Crystal, System, Method, Remark, Relaxed depth of the retained Cl below the topmost host atom (negative if above) [Å], "Number of lost slab bonds between the atoms that remain, after relaxing"
reconstructed bare β-Si3N4(0001), "one impact of a neutral 5 eV Cl atom, incident along the normal, on a line that passes 1.78 Å from N 0.8 Å below the top and 0.46 Å from Si 1.9 Å below the top, slab at 0 K", PBEsol molecular dynamics, "not checked against measurements; one trajectory, not a mean", -1.2, 0.00